Calculated properties

a-InGaZnO4 (low density, 5.24 g/cc), nearest metal to an H on metal at interstitial H (charge -1) | DFT (r2SCAN) (remark: such values missed their lab check; a learned potential made the glass; some sites aren't minima in HSE06; some sites include a lasting rearrangement of the glass; most sites probably have a lower form) | size of the quadrupole coupling C_Q of ⁶⁷Zn (mean over 12 sites where that is Zn) 21.1 MHz | size of the quadrupole coupling C_Q of ⁶⁷Zn (lowest of 12 sites where that is Zn) 8.6 MHz | size of the quadrupole coupling C_Q of ⁶⁷Zn (highest of 12 sites where that is Zn) 38.0 MHz | scatter (1σ) of the size of the quadrupole coupling C_Q of ⁶⁷Zn (over 12 sites where that is Zn) 9.0 MHz
alpha-quartz SiO2 in P3221, F on O's site next to P on Si's site, charge +1, spin 1/2, about C1 symmetry, nucleus: Si with 4 O at 1.59 to 1.68 Å, 2.97 Å from the atom with the most spin, mean of 2 alike | PBEsol on HSE06 geometries (remark: this charge is never the stable one) | net spin on the atom (in its Voronoi cell) 0.002 electrons
bare (0001) face of beta-Si3N4, C atom (bonded to 3 H and Al, and to Si of the surface; one of 2 alike) of intact adsorbed AlMe3, coverage 0.67 per nm² | r2SCAN ΔSCF on r2SCAN+rVV10 geometries (remark: its lab check passed, but had no case like this; the surface is metastable, as it has a lower form; at best metastable, as a reacted form is lower) | core-level C 1s binding energy (from the vacuum level of the adsorbate-free surface, calibrated to one measured line) 290.30 eV
amorphous ZrO2, reaction Zr-O + NH3 → Zr-NH2 + H-O of one molecule with one Zr-O bond, at one 2.02 Å bond picked as typical, with the attacked Zr bonded to 7 O, and the leaving O to 3 Zr at angles of 107° and 145° to the bond | rev-vdW-DF2 on r2SCAN+rVV10 geometries (remark: barely checked against measurements; a learned potential made the glass; other bonds change too; probably about 0.2 eV too low, to judge by coupled cluster on molecules; the search is unsure in glasses with a metal; the attacked bond doesn't fully break) | transition-state energy (relative to the free gas and the empty glass) 3.03 eV
amorphous In-Ga-Zn oxide (In:Ga:Zn = 1:1:2), Ga atom (bonded to 4 O at 1.82 to 1.91 Å) (the higher in coupling of 2 such), defect-free, quenched sample 1 | r2SCAN with semicore states (remark: such values missed their lab check; a learned potential made the glass) | quadrupole coupling C_Q of ⁷¹Ga 23.6 MHz
Si(111) with every top Si atom bearing a single H, etch step F2(g) → F (on a further H) + F (on a further Si), with the surface's Si-H parted, which frees HF (the first reaction of F2 near the Si-Si back bond of (*Si)SiF3; once the site has reacted with 2 HF), 1.15 nm² cell | rev-vdW-DF2//r2SCAN+rVV10 (remark: not checked against measurements) | reaction energy (from the separated reactants to the product) -6.62 eV
the gas-phase reaction Mo(CO)5 + HOSiH2OSiH2OH → MoH(OSiH2OSiH2OH)(CO)5, second reactant: a molecular model of a pair of neighbouring silanols; surface modeled: silica | transition-state theory with Eckart tunneling on PW6B95-D3(BJ)//ωB97X-D3(BJ) (remark: not checked against measurements; a proton relay through the neighboring OH wasn't searched, and can be far lower) | log10 of the rate constant in cm³ molecule⁻¹ s⁻¹ (100 °C, high-pressure limit) -25.9 | log10 of the rate constant in cm³ molecule⁻¹ s⁻¹ (200 °C, high-pressure limit) -23.8 | log10 of the rate constant in cm³ molecule⁻¹ s⁻¹ (300 °C, high-pressure limit) -22.3 | log10 of the rate constant in cm³ molecule⁻¹ s⁻¹ (400 °C, high-pressure limit) -21.3
aqueous cleavage of the Zr-O bond of Zr(OH)3-OSi(OH)3 (a cluster model of a silicate of Zr) by acid hydrolysis with H3O⁺, 3 further explicit waters, etchant at 1 mol/L, hydrolysis | ωB97M-V/C-PCM//B3LYP-D4 (remark: this method missed its lab check; the metal has fewer neighbors than in many solids, so may react far more easily than its film; the metal may hold too few waters; ωB97M-V's barriers on metals are below measured ones; forms with a further bridge, which can be much lower, were left out) | Gibbs energy barrier at 25 °C (largest rise from the reactants or any minimum reached first) 85.6 kJ/mol | log10 of the Eyring rate per bond in s⁻¹ (25 °C, 1 mol/L of etchant) -2.2
gaseous InBr3(NHMe2), name: tribromo(dimethylamine)indium | ωB97M-V//ωB97X-D3(BJ) | In 5s share of the extra electron's orbital in the relaxed anion 41 % | Br 4p share of the extra electron's orbital in the relaxed anion 39 % | In 5p share of the extra electron's orbital in the relaxed anion 13 % | share of the extra electron's orbital in the relaxed anion that lies outside the free atoms' occupied shells 4 % | root-mean-square radius of the extra electron's orbital in the relaxed anion 2.5 Å
dissociative electron ionisation of an isolated SiBrI2 molecule giving neutral SiI2, Br⁺ and 2 outgoing electrons | r2SCAN-D4//ωB97X-D3(BJ) (remark: not checked against measurements) | thermochemical threshold energy at 0 K 14.37 eV
cubic Rh in No. 225, P at an interstitial site (P(i)) | PBEsol + defect scattering theory | residual resistivity in the dilute limit 3.67 μΩ cm per at.%
CH3CNCH3(ads) on Al-terminated CuAl2(001), θ phase | RPBE//rev-vdW-DF2 (remark: the same calculation in rev-vdW-DF2 missed its lab check) | formation energy (against CH4(g), NH3(g) and H2(g)) 3.38 eV
monoclinic ordered Ga0.125Al0.875N in No. 8, La substitutional on Ga (La(Ga)), an ordered alloy | r2SCAN with HSE06 band edges + a polaron self-interaction correction | zero phonon line (electron capture at charge +1) 4.29 eV | relaxation energy (electron capture at charge +1) 0.64 eV | mean phonon energy (electron capture at charge +1) 68 meV | lower bound on the Huang Rhys factor (electron capture at charge +1) 9.4 | classical barrier to nonradiative capture (electron capture at charge +1) 5.17 eV | emission width at 300 K (electron capture at charge +1) 0.53 eV
protolytic elimination of HN(CH3)2 from SiH3N(CH3)2 + HCOOH to form SiH3OCHO in the gas phase | ωB97X-D3(BJ) | activation entropy at 298 K and 1 bar (from separated reactants, singlet path) -179.2 J/(mol K) | zero-point contribution to the activation enthalpy (from separated reactants, singlet path) -1.2 kJ/mol
cubic Mo in No. 229, substitutional Pt (Pt(Mo)) | DFT (r2SCAN) (remark: the same calculation in PBEsol missed its lab check) | isotropic principal value of the elastic dipole (positive if it expands the crystal) -0.7 eV
sapphire (Al2O3), Sr substitutional on Al (Sr(Al)), charge -1, Sr relaxed off the site, no free-carrier scattering, 1e20 defects/cm³, 300 K, relaxation-time approximation | HSE06 (partly with r2SCAN force constants) + T-matrix and Boltzmann transport (remark: the same calculation in r2SCAN missed its lab check on dopants that give free carriers; the defect's scattering is probably a little low) | phonon frequency (below which 50% of the heat is carried) 4.4 THz | phonon mean free path (below which 50% of the heat is carried) 40 nm